Simulation summary

Q: What does ωB97M(2) with measured sublimation enthalpies give for the reaction Ni(Me-amd)2(g) + 7/2 CH3OH(g) → Ni(s) + 7/2 CO(g) + 2 N2(g) + 8 CH4(g) (Me-amd: N,N'-dimethylacetamidinate) (remark: the same calculation in ωB97M-V missed its lab check)?
A: The ΔH(298 K) of reaction is -3.80 eV.

Task: estimate the ωB97M-V with measured sublimation enthalpies and rev-vdW-DF2's formation energy of the solid result for the reaction Co(CH2CHCH2)(CO)3(g) + 2 SiH3CH3(g) → CoSi2(s) + 5/2 C2H4(g) + 3 CO(g) + 7/2 H2(g) (remark: this method missed its lab check).
Answer: ΔH(298 K) of reaction 0.31 eV

Task: estimate the ωB97M(2) with measured sublimation enthalpies and rev-vdW-DF2's formation energy of the solid result for the reaction 1/2 [ScI3]2(g) + 4 SiHCl3(g) → ScSi(s) + 3 SiCl3I(g) + 1/2 H2(g) + 3 HCl(g) (remark: the same calculation in ωB97M-V missed its lab check).
Answer: ΔH(298 K) of reaction 3.70 eV

Q: What does ωB97M-V with measured sublimation enthalpies give for the net reaction W(C₆H₆)₂(gas) + 18 CH₃CH₂OH(gas) → W(solid) + 18 CH₃CHO(gas) + 12 CH₄(gas) (remark: this method missed its lab check)?
A: The ΔH(298 K) of reaction is -0.84 eV.

Task: estimate the ωB97M(2) with measured sublimation enthalpies result for the reaction Mo(N(CH3)2)4(g) + 24/13 SiH4(g) → Mo(s) + 24/13 SiH3N(CH3)2(g) + 24/13 HN(CH3)2(g) + 4/13 C2H6(g) + 2/13 N2(g) (remark: the same calculation in ωB97M-V missed its lab check).
Answer: ΔH(298 K) of reaction -2.81 eV

Q: What does ωB97M(2) with measured sublimation enthalpies and rev-vdW-DF2's formation energy of the solid give for the reaction Ti(N(CH3)2)2Cl2(g) + 4 Si2H6(g) → TiSi2(s) + 2 CH3NCH2(g) + 2 SiH3Cl(g) + 2 H2(g) + 4 SiH4(g) (remark: the same calculation in ωB97M-V missed its lab check)?
A: The ΔH(298 K) of reaction is 1.13 eV.

Q: What does ωB97M-V with measured sublimation enthalpies and rev-vdW-DF2's formation energy of the solid give for MoSi₂ deposition via Mo(C₆H₆)₂(g) + 2 SiH₄(g) → MoSi₂(s) + C₆H₆(g) + 3 C₂H₂(g) + 4 H₂(g) (remark: this method missed its lab check)?
A: The ΔH(298 K) of reaction is 2.63 eV.

Q: What does ωB97M-V with measured sublimation enthalpies and rev-vdW-DF2's formation energy of the solid give for the reaction 6 Al(C2H5)3(g) + 1/2 [ScI3]2(g) → Al3Sc(s) + 3 Al(C2H5)2I(g) + 6 C2H4(g) + 6 C2H6(g) (remark: this method missed its lab check)?
A: The ΔH(298 K) of reaction is 0.56 eV.

Q: What does ωB97M(2) with measured sublimation enthalpies and rev-vdW-DF2's formation energy of the solid give for the reaction 1/2 [Al(N(CH3)2)3]2(g) + NiCp(NO)(g) → NiAl(s) + CpH(g) + 3 CH3NCH2(g) + 1/2 N2(g) + H2O(g) (remark: the same calculation in ωB97M-V missed its lab check)?
A: The ΔH(298 K) of reaction is 1.77 eV.

Task: estimate the ωB97M-V with measured sublimation enthalpies and rev-vdW-DF2's formation energy of the solid result for the reaction Co(iPr-dad)2(g) + SiH4(g) → CoSi(s) + iPr-dad(g) + CH3CH(CH3)NCCHNC(CH3)CH3(g) + 3 H2(g) (iPr-dad: 1,4-diisopropyl-1,4-diazabutadiene) (remark: this method missed its lab check).
Answer: ΔH(298 K) of reaction 0.61 eV

Q: What does CCSD(T) with measured sublimation enthalpies give for the reaction Ir(acac)(CO)2(g) + 1/2 CH3OH(g) → Ir(s) + Hacac(g) + 1/2 HCHO(g) + 2 CO(g) (Hacac: acetylacetone (enol), acac: acetylacetonate)?
A: The ΔH(298 K) of reaction is 1.27 eV.

Task: estimate the ωB97M-V with measured sublimation enthalpies result for the reaction 1/2 [Cu(Me-amd)]2(g) → Cu(s) + 1/2 HMe-amd(g) + 1/2 CH3CHNCH3(g) + 1/2 HCN(g) (HMe-amd: N,N'-dimethylacetamidine, Me-amd: N,N'-dimethylacetamidinate) (remark: this method missed its lab check).
Answer: ΔH(298 K) of reaction 0.21 eV

Q: What does CCSD(T) with measured sublimation enthalpies and rev-vdW-DF2's formation energy of the solid give for the reaction Ti(C6H6)2(g) + 3 AlH3(N(CH3)3)(g) → Al3Ti(s) + C6H6(g) + 3 N(CH3)3(g) + CH3CH2CH3(g) + 5/4 C2H4(g) + 1/2 CH4(g)?
A: The ΔH(298 K) of reaction is -2.80 eV.

Task: estimate the ωB97M-V with measured sublimation enthalpies result for the reaction Rh(MeCp)(chd)(g) + 12 H2O(g) → Rh(s) + C6H6(g) + 6 CO2(g) + 33/2 H2(g) (chd: 1,3-cyclohexadiene) (remark: this method missed its lab check).
Answer: ΔH(298 K) of reaction 4.28 eV

Q: What does ωB97M(2) with measured sublimation enthalpies and rev-vdW-DF2's formation energy of the solid give for the reaction Ni(acac)2(g) + SiH3CH3(g) → NiSi(s) + 2 Hacac(g) + 1/5 CH2CCHCCH(g) + 8/5 H2(g) (Hacac: acetylacetone (enol), acac: acetylacetonate) (remark: the same calculation in ωB97M-V missed its lab check)?
A: The ΔH(298 K) of reaction is 0.44 eV.

Task: estimate the ωB97M(2) with measured sublimation enthalpies and rev-vdW-DF2's formation energy of the solid result for the reaction Cu(P(CH3)3)(acac)(g) + 7 AlH(CH3)2(g) → CuAl2(s) + Al(acac)(CH3)2(g) + 4 Al(CH3)3(g) + P(CH3)3(g) + 7/2 H2(g) (acac: acetylacetonate) (remark: the same calculation in ωB97M-V missed its lab check).
Answer: ΔH(298 K) of reaction -5.40 eV